AM05 predicts that orthorhombic Ti$_3$VIn$_2$ [Amm2] (remark: doubtful: it includes the strain energy of another functional's geometry) has a ΔE$_{mix}$ vs. I4/mmm V$_2$In and I4/mmm Ti$_2$In of 51.69 meV atom⁻¹.